Zn3BN3 [P4/mmm] | DFT-PBEsol | cell volume per atom: 10.3 Å3/atom
tetragonal intermetallic Ti₂TaNbRu₄ [P4/mmm] | WC (remark: doubtful) | DOS near E_F (about ±0.2 eV): 0.870 states/eV per atom
trigonal intermetallic Sr₂In₂AlPb [P3m1] | DFT-PBE | DOS near E_F (about ±0.2 eV): 0.545 states/eV per atom
tetragonal Ag₂CaH₂Cl₂ [P4/mmm] | r²SCAN+D3(BJ) | ρ: 3.793 g/cm3 | avg. NN distance r_NN: 2.324 Å | cell parameter a: 4.057 Å | length of lattice vector c: 8.744 Å | average nearest-neighbor distance at the 8-coordinate Ag site: 2.771 Å